Simulation summary

formula	symmetry	system	theory	remark	result	lab value
Cd4S3Se	P3m1	Al substituting for Cd (site 2 of 4), 25% Al	r²SCAN	-	unit-cell edge length a 4.224 Å; unit-cell parameter c 13.21 Å; doped-site bond distance d$_{avg}$, averaged over the 4 nearest neighbours 2.461 Å; volume change per atom -2.959 %	-
tetragonal titanium trialuminide	No. 139	-	rev-vdW-DF2	-	N(E) within ~0.4 eV of E$_{F}$ 0.390 states/eV per atom	-
tetragonal Au$_{2}$RhSc	No. 123	Au$_{Sc}$ (q = 0), supercell of 32 atoms	r²SCAN	-	average outward displacement of the defect's nearest neighbors 0.021 Å; maximum host-atom displacement 0.060 Å	-
IrAgPtNiAl4	Amm2	-	r²SCAN	-	crystal density 9.894 g cm⁻³; average nearest-neighbor distance 2.550 Å; unit-cell edge length a 5.948 Å; b 5.953 Å; unit-cell parameter c 12.55 Å; mean Pt–neighbor distance (12 nearest neighbors) 2.731 Å	-
AgAuSn2Sb2	P-4m2	-	HISS	-	atomic volume 26 A^3/atom	-
TaW3S2Se6	P3m1	Bi substituting for S (site 2 of 2), 1 in 6	rev-vdW-DF2	-	substitution energy 2.8 eV	-
trigonal CHfNZr	No. 156	(11-20) slab, 6.4-Å-thick slab	r²SCAN	-	specific surface energy 2.9 J m-2	-
MgW2O6	Pmn21	Sr substituting for Mg, 1 in 4	r²SCAN	-	N(E) within ~0.4 eV of E$_{F}$ 0.277 states/eV per atom	-
trigonal Mn$_{2}$O$_{6}$Ti	No. 162	(10-10) slab, 16.5-Å-thick slab	HSE	not the ground state	EA 5.2 eV	-
tetragonal Ga$_{2}$NbV$_{2}$	No. 127	v$_{Ga}$ (q = 0), 30-site supercell, all Δμ = 0 relative to the elemental phases	GGA-PBEsol	-	energy of formation 3.2 eV	-
hexagonal AuBaGe	No. 194	In$_{Au}$, 1-in-8 replacement	BLYP	-	N(E) within ~0.4 eV of E$_{F}$ 0.653 states/eV per atom	-
tetragonal Al$_{3}$Mn$_{2}$Ni	No. 123	(101) slab, 8.0-Å-thick slab	PBEsol+DMFT	-	maximum long-time d-shell magnetic moment in the paramagnetic phase 3.652 Bohr magnetons; largest instantaneous d-shell magnetic moment 3.764 Bohr magnetons	-
monoclinic CdMgSe$_{3}$Zn	No. 8	V$_{Se}$ (q = 0) (next to 2 Cd, 1 Mg and 1 Zn), 36-site supercell, all Δμ = 0 relative to the elemental phases	GGA-PBEsol	-	energy of formation 2.8 eV	-
ScHfRuCo	F-43m	-	GGA-PBEsol	-	lowest Γ-point phonon frequency excluding acoustic modes (imaginary reported as negative) 161.2 cm⁻¹	-
monoclinic ordered LaP$_{0.25}$As$_{0.25}$Sb$_{0.5}$	No. 10	-	r2SCAN+D3(BJ)+SOC	-	N(E) within ~0.4 eV of E$_{F}$ 0.131 states/eV per atom	-
HgTlCl	P4/nmm	(100) surface, 4.4 Å film	HSE	-	IP 6.1 eV	-
trigonal Pt$_{3}$S$_{3}$Se$_{7}$Sn$_{2}$	No. 156	V$_{Se}$ (q = 0) (site 4 of 7), supercell of 45 atoms	r2SCAN+rVV10	-	N(E) within ~0.4 eV of E$_{F}$ 0.184 states/eV per atom	-
monoclinic Ga$_{7}$P$_{3}$Sb$_{4}$	No. 8	P$_{Ga}$ (q = 0) (site 4 of 7), supercell of 42 atoms	r²SCAN	-	average outward displacement of the defect's nearest neighbors 0.029 Å; maximum host-atom displacement 0.182 Å	-
orthorhombic Ga$_{4}$NP$_{2}$Sb	No. 42	-	PET-MAD-S 1.6 (machine-learned potential)	-	atomic volume 19 A^3/atom	-
orthorhombic Ag$_{4}$CuLiMg$_{2}$Sc$_{8}$	No. 44	-	SOGGA11	doubtful: it includes the strain energy of another functional's geometry	alloy formation enthalpy from the Amm2 parent compounds Sc$_{4}$Ag$_{2}$MgCu and Sc$_{4}$Ag$_{2}$LiMg 1.364 meV/atom	-
rhombohedral Al$_{2}$CuNi$_{2}$	No. 160	(11-20) slab, 9.3-Å-thick slab	GGA-PBEsol	-	N(E) within ~0.2 eV of E$_{F}$ 0.596 states/eV per atom	-
cubic CrMnNb$_{2}$	No. 225	-	PBEsol+SOC	-	N(E) within ~0.2 eV of E$_{F}$ 0.808 states/eV per atom	-
trigonal IrNi$_{7}$Pt$_{4}$	No. 164	-	GGA-PBEsol	-	unit-cell edge length a 2.647 Å; unit-cell parameter c 24.80 Å	-
InMgNi$_{2}$	-	thin (10-10)-oriented layer, ca. 11 Å thick, in the ordered crystal's own setting	DFT-LDA	-	work function φ 4.7 eV	-
LiCdInTe2Se	P1	-	HSE	-	unit-cell edge length a 14.73 Å; b 4.490 Å; unit-cell parameter c 6.323 Å; crystal density 4.999 g cm⁻³; average nearest-neighbor distance 2.649 Å; mean Se–neighbor distance (4 nearest neighbors) 2.569 Å	-
monoclinic CdCu$_{2}$GeSSe$_{3}$	No. 8	-	AM05	doubtful: the gap is so narrow that the bands may be crossed or inverted	calculated VBM–CBM gap 0.1 eV	-
orthorhombic tin tetraborate	No. 31	Al$_{B}$ (site 1 of 2), 1-in-16 replacement	HSE	doubtful: it includes the strain energy of another functional's geometry	substitution energy -0.6 eV	-
cinnabar (mercury sulfide)	No. 154	C$_{S}$, 1-in-12 replacement	HSE06+D3(BJ)	doubtful	calculated largest E$_{g}$ near the Fermi energy 0.925 eV	undoped HgS (hexagonal, P3121): band gap 2.0 eV (300 K)
monoclinic AlCaGaIr	No. 12	(001) slab, 21.3-Å-thick slab	GGA-PBEsol	-	specific surface energy 1.2 J m-2	-
MgV4GaC2	P-6m2	(11-20) surface, 5.8 Å film	HSE	doubtful: it includes the strain energy of another functional's geometry	specific surface energy 2.6 J m-2	-
MgAs2	I4122	-	HSE03	-	calculated largest E$_{g}$ near the Fermi energy 1.339 eV; calculated gap between the highest occupied and lowest unoccupied levels 1.339 eV	-
monoclinic CoO$_{7}$P$_{2}$	No. 5	-	PBEsol+U	-	maximum site-projected spin moment 3.351 Bohr magnetons	-